Simulation summary

YAg3Al2 (space group Cmmm) was studied in r²SCAN, where its DOS at EF equals 0.37 per eV per atom. Li2IrPtCd2In2 (space group P-4m2) was studied in r²SCAN, where its R(450 nm) equals 41 %, its R(550 nm) equals 51 %, its R(633 nm) equals 66 % and its R(650 nm) equals 69 %. RbKAuP (space group P21/m) was studied in r2SCAN+rVV10 shifted to the HSE06 gap, where its refractive index extrapolated to infinite wavelength equals 2.57, its optical permittivity ε_opt equals 6.61, its n at 589 nm equals 3.12, its Δn(λ → ∞) equals 0.577, its optical anisotropy Δn (589 nm) equals 1.027 and its photon energy hν at the 1 per micron onset of direct absorption equals 1.94 eV. Within r²SCAN, LuNi4As2 (space group P42/mnm) is found to have an elastic stiffness C11 of 225 GPa, an elastic stiffness C12 of 126 GPa, an elastic stiffness C13 of 132 GPa, an elastic stiffness C33 of 269 GPa, an elastic stiffness C44 of 79.0 GPa and an elastic stiffness C66 of 78.9 GPa. Ba8RhPd2Ag (space group P2/m) was studied in r²SCAN, where its incompressibility equals 18 GPa. In4Ga3Sn (space group Pc) was studied in r²SCAN, where its EFG Vzz (Sn) equals -2.45 ×10²¹ V/m² and its quadrupole asymmetry parameter for tin equals 0.90. Within r2SCAN+rVV10, Tl4Sn5Sb8Se24 (space group C2/m) is found to have a R(450 nm) of 47 %, a R(550 nm) of 43 %, a R(633 nm) of 41 % and a R(650 nm) of 41 %. Sc2IrO6 (space group P42/mnm) was studied in r²SCAN, where its average volume of scandium atoms by Bader partitioning equals 8.4 Å^3, its average volume of iridium atoms by Bader partitioning equals 10.5 Å^3 and its average volume of oxygen atoms by Bader partitioning equals 13.0 Å^3.